Calculated properties

RPBE gives isolated W_ad on Rh(111) with a 1/4 ML N adlayer (remark: not checked against measurements; the added element's arrangement is assumed) a hopping diffusion barrier in the easiest direction of 1.173 eV.

r2SCAN+rVV10 predicts that a single Co adatom on Cu(100) with Bi in a quarter of its top layer (remark: not checked against measurements; the adatom is metastable, as it's lower once it enters or rearranges the surface; the added element's arrangement is assumed) has a hopping diffusion barrier in the easiest direction of 0.446 eV and a barrier for exchange with a surface atom of 0.099 eV.